At the PET-OMAD-S (machine-learned potential) level, CdAu2Al [Cm] (remark: without LO-TO splitting) shows a highest optical phonon frequency at Γ of 229 1/cm. According to GGA-PBEsol, In3Ga2As2Bi3 [R3m] (remark: without LO-TO splitting) has a highest optical phonon frequency at Γ of 226 1/cm.